First-principles data

the cubic C(110)/ScPtSb(110) interface was studied in r2SCAN+rVV10, where its shortest interatomic distance across the interface equals 2.18 angstrom. Within r2SCAN+rVV10, the Pd(110)/Ca2SnO4(101) interface is found to have a shortest interatomic distance across the interface of 2.03 angstrom and an interfacial dipole energy of 1.49 eV.